First-principles data

Crystal; Case; Functional; Remark; Result
wurtzite GaN with Gd on 25% of the cation sites; stress-free, one quasi-random Ga36Gd12N48 cell, lowest unconstrained path found for polarization reversal in 48 formula units; r2SCAN meta-GGA; not checked against measurements; barrier height for polarization switching 81.5 meV per formula unit
monolayer MoS2, with one top S in 16 missing; etch step HF(g) → F (on 1 Mo) + H (on 2 Mo) (HF splitting its H-F bond, starting over Mo and S), simulation cell of 1.40 nm²; r2SCAN+rVV10; charges from the smooth valence density; "net atomic charge of the reacting Mo in the TS from Bader analysis 1.31 e; net atomic charge of the reacting S in the TS from Bader analysis -0.65 e; net atomic charge of the reacting F in the TS from Bader analysis -0.69 e; net atomic charge of the reacting H in the TS from Bader analysis 0.20 e"
substrate-free HfO2 film with a thickness of 3 cation layers, cut parallel to the (111) plane of the polar Pca21 crystal; c as the polar axis, uptake of 4 H2O per surface plus transfer of 1 H⁺ from the positive to the negative surface, cell area 45 Å²; r2SCAN+rVV10; "not checked against measurements; the lowest empty level may be a vacuum state; some molecules are loosely bound and turn easily; sensitive to the arrangement of H; the k-mesh can miss a band edge"; "EA of the positively polarized surface 1.36 eV; electron affinity E_vac − E_C on the side with negative bound polarization charge 0.48 eV; theoretical band-gap energy (counting any surface states) 4.82 eV"
In-Ga-Zn oxide (amorphous, 3:1:2 metal atomic ratio); In atom (bonded to 6 O at 2.07 to 2.41 Å), quenched, defect-free, sample ID 4; LAK on r2SCAN geometries; "such values missed their lab check, which had only other elements; a learned potential made the glass"; ¹¹⁵In quadrupole coupling C_Q (eQV_zz/h) 207 MHz
pair of neutral Hg and Bi atoms in vacuum; best candidate found for the electronic ground state; scalar-relativistic r2SCAN; -; "splitting between the two lowest-energy electron configurations found (R = 2.4 Å) 0.08 eV; splitting between the two lowest-energy electron configurations found (R = 2.6 Å) 0.42 eV; splitting between the two lowest-energy electron configurations found (R = 2.8 Å) 0.72 eV; splitting between the two lowest-energy electron configurations found (R = 3 Å) 0.95 eV"
reaction [Ti(OH)4(H2O)2] + NH3 ⇌ [Ti(NH3)(OH)4] + 2 H2O in aqueous solution; -; ωB97M-V/SMD//B3LYP-D4 with no outer waters; not checked against measurements, and ωB97M-V/SMD's mean absolute error on binding constants is 8.1 log units; "log K at 25 °C 5.2; standard Gibbs free energy of reaction at 25 °C -29.4 kJ mol⁻¹"
bare Si(100) p(2×2) surface with tilted dimers; "I atom (in I3Ti; bonded to Ti, and to Si of the surface; one of 2 alike) of reacted TiI4 (split into I3Ti (on Si) and I (on Si)), at a coverage of 0.85/nm²"; HSE06 ΔSCF on r2SCAN+rVV10 geometries; "not checked against measurements; other products may be lower"; core-level I 3d5/2 binding-energy shift (relative to I bonded to Ti in gaseous titanium tetraiodide) -1.15 eV
adsorbed C2H4 on 4H-SiC(0001):OH with every surface Si site bearing one OH; molecular adsorption, coverage 1.02 nm⁻²; r2SCAN+rVV10; an idealized termination; "shortest nonbonded C···H distance between adsorbate C and surface H 2.53 Å; largest adsorption-induced change in C-C bond length 0.001 Å; largest change in d(C–H) from the free to the adsorbed molecule 0.001 Å"
wurtzite gallium mononitride; interstitial H, charge +1, atom: Ga with 4 N at 1.88 to 2.43 Å and 1 H at 1.91 Å, 1.9 Å from the defect; r2SCAN ΔSCF; such values missed their lab check, which had only other elements; "change in gallium 2p binding energy from its perfect-crystal value 1.19 eV; initial-state component of the gallium 2p XPS chemical shift, referenced to the defect-free host 1.31 eV; ΔE_B(Ga 2p) due to final-state effects (vs. the pristine host) -0.12 eV"
amorphous In-Ga-O with In:Ga = 2:1; "O atom (bonded to 1 In and 2 Ga; 3.09 Å from the defect) at an O vacancy (charge 0; the missing O was bonded to 3 In and 1 Ga; nearest metals In at 1.7 Å, In at 2.0 Å, Ga at 2.2 Å, In at 2.7 Å and Ga at 3.3 Å)"; r2SCAN meta-GGA; "such values missed their lab check; a learned potential made the glass; includes a lasting rearrangement of the glass"; "¹⁷O quadrupole coupling C_Q (eQV_zz/h) 4.18 MHz; quadrupole asymmetry parameter η 0.16"
amorphous In-Ga oxide (In:Ga = 3:1); "O atom (bonded to 2 In and 1 Ga; to 3 In and 1 Ga without the defect; 1.90 Å from the defect) at an O vacancy (charge +2; the missing O was bonded to 2 In and 1 Ga; nearest metals In at 2.5 Å, In at 2.6 Å, Ga at 2.9 Å, Ga at 3.1 Å and In at 3.5 Å)"; r2SCAN meta-GGA; "not checked against measurements; a learned potential made the glass; without the cell's charged background, about 0.2 eV higher per unit of positive charge; with the core hole its sign may differ"; "initial-state contribution to the O 1s binding energy shift from the average over O atoms in the defect-free film 0.39 eV; initial-state oxygen 1s core-electron binding energy minus that of the same atom without the defect 0.12 eV"
peroxide-type STH defect (q = +2) in a-InGaZnO (In/Ga/Zn = 1/2/1); within a few Å of a VBM O site, initial bonds: O–Zn 1.89 Å, O–Zn 1.92 Å, O–Zn 1.94 Å; HSE06 (relaxed in HSE06); "a learned potential made the glass; not checked against measurements, and a related check on crystals missed; one site in one model; includes a lasting rearrangement of the glass"; U_eff -0.66 eV
tetragonal (P42/nmc) Hf0.5Zr0.5O2 with Mg on 3.12% of the cation sites and compensating vacancies on 1.56% of the O sites; clamped to the polar phase's (111) plane at -1% biaxial strain, in its own lowest orientation, one quasi-random Zr16Hf15MgO63 cell; r2SCAN+rVV10; the tetragonal cell is distorted, and is tetragonal only on average; "Z*(Mg), mean 2.27 e; Z*(Hf), mean 5.23 e; Z*(Zr), mean 5.36 e; Z*(O), mean -2.64 e"
Ir on Pt's site beside a vacancy of Se in free-standing monolayer 1T-PtSe2; -; r2SCAN+rVV10; -; q at E_F = E_VBM + E_g/2 0.00 e
Sb single atom on defective free-standing 1H-MoSe2 monolayer with a seven-atom vacancy (1 Mo + its 6 Se neighbours); -; HSE06+rVV10 on r2SCAN+rVV10 geometries; "the same calculation in r2SCAN+rVV10 missed its lab check; the empty opening is metastable"; "binding energy at the global-minimum site with respect to the free atom, positive if bound 6.25 eV; energy of the lowest-energy site referenced to the adatom on the pristine sheet -5.90 eV"
the gas-phase reaction Ge(NEtMe)4 + NH3 → Ge(NH2)(NEtMe)3 + HNEtMe; -; transition-state theory on ωB97M(2)//PBE0-D3(BJ); "not checked against measurements; the barrier from the reactants' complex may be much higher"; "log10(k_obs/s⁻¹) under pseudo-first-order conditions, 100 Pa co-reactant, 200 °C -12.8; log10(k_obs/s⁻¹) under pseudo-first-order conditions, 100 Pa co-reactant, 300 °C -10.1; log10(k_obs/s⁻¹) under pseudo-first-order conditions, 100 Pa co-reactant, 400 °C -8.2"
gas-phase reaction Nb(NEtMe)5 + NH3 → Nb(NH2)(NEtMe)4 + HNEtMe; -; transition-state theory on ωB97M(2)//PBE0-D3(BJ); "not checked against measurements; the barrier from the reactants' complex may be much higher"; "log10(k_obs/s⁻¹) under pseudo-first-order conditions, 100 Pa co-reactant, 200 °C -2.1; log10(k_obs/s⁻¹) under pseudo-first-order conditions, 100 Pa co-reactant, 300 °C -1.4; log10(k_obs/s⁻¹) under pseudo-first-order conditions, 100 Pa co-reactant, 400 °C -0.9"
3C-SiC (F-43m) with B on 3.7% of the C sites (1.8×10²¹ cm⁻³); periodic array of neutral dopants, at the undoped r2SCAN lattice, no spin-orbit coupling; r2SCAN meta-GGA; "not checked against measurements; its carriers are neither clearly free nor bound; the valence band edge is ill-defined"; "theoretical mean energy of the in-gap dopant band (majority spin, VBM = 0) 0.15 eV; theoretical energy of the in-gap impurity band bottom in the majority-spin channel with respect to the valence band edge 0.00 eV; theoretical energy from the top of the valence band to the top of the majority-spin impurity band within the bandgap 0.36 eV; electron filling of the in-gap majority-spin dopant band 86 %; B contribution to the majority-spin impurity band in the band gap 18 %; weight of the majority-spin in-gap impurity band on the neighbors of B 17 %"
bare Cu(111); C atom (bonded to 2 H, and to 3 Cu of the surface) of intact adsorbed CH2, coverage 1.14 per nm²; r2SCAN+rVV10; -; "d_min(C–H) 1.10 Å; distance from C to its farthest bonded H neighbor 1.11 Å; distance from C to the nearest surface Cu atom 1.96 Å; largest C(adsorbate)–Cu(surface) bond distance 2.04 Å; height above the topmost non-hydrogen atom of the adsorbate-free surface 1.4 Å"
Al2O3 on InGaZn4O7 (both amorphous); "added Al atom (bonded to 5 O at 1.78 to 2.03 Å; 2.3 Å into the amorphous InGaZn4O7 from the interface) at Al on Zn's site with added H (charge +2; 2.2 Å into the amorphous InGaZn4O7 from the interface) in a stack"; r2SCAN ΔSCF on HSE06 geometries; "atoms' shifts narrowly missed their lab check; one small model of the interface; includes a wider rearrangement of the stack; the frozen core made Al's shifts 12% off in test molecules; includes this model's interface dipole"; Al 2p chemical shift from the average binding energy in the bulk-like region of the amorphous Al2O3 in the absence of the defect 0.43 eV
Ce-alloyed polar Pca2₁ ZrO2 with Ce on 6.25% of cation sites; (111)-oriented film at 0% epitaxial strain, biaxial, one Zr30Ce2O64 special quasirandom structure, uniform switching through the Pbcm phase, oxygen ions passing through the cation planes; DFT (PBEsol); not checked against measurements; "barrier height for polarization switching 137.6 meV per formula unit; energy difference between the reversed and initial states at fixed dopant positions -0.1 meV per formula unit; spontaneous polarisation along c, taken as half the switched charge 68.2 μC/cm²"
clean W(110); "reaction Hf(NMe2)4 → C8H23HfN4* + H* (by C-H scission; Hf(NMe2)4 = tetrakis(dimethylamido)hafnium) at a full inhibitor layer of diethyl sulfide (bound by Et2S → C2H5S* + C2H5*; 2.7 per nm²), less one molecule per cell,, A = 1.48 nm² per cell"; optB88-vdW//r2SCAN+rVV10; "not checked against measurements; an unconfirmed saddle; the inhibitors move aside, over an unknown barrier"; "transition-state energy relative to the separated reactants -0.48 eV; activation barrier from the adsorbed state 0.63 eV; TS energy on the inhibited surface relative to that on the uninhibited surface, each at its best site 2.44 eV"
polar orthorhombic (Pca21) Hf0.5Zr0.5O2 with Ge on 6.25% of the cation sites; (001) film at -1% biaxial strain, one quasi-random Hf15Zr15Ge2O64 cell; DFT (PBEsol); not checked against measurements; "lattice parameter a 5.214 Å; cell parameter b 4.964 Å; c-axis length 5.077 Å"
gas-phase reaction Cu(dmap)2 → Cu(CH3N(CH2)CH2CH(CH3)O) + Hdmap; Hdmap: 1-dimethylamino-2-propanol, dmap: 1-dimethylamino-2-propoxide; ωB97M-V//PBE0-D3(BJ); not checked against measurements; ΔH_rxn at 298 K 242.6 kJ mol⁻¹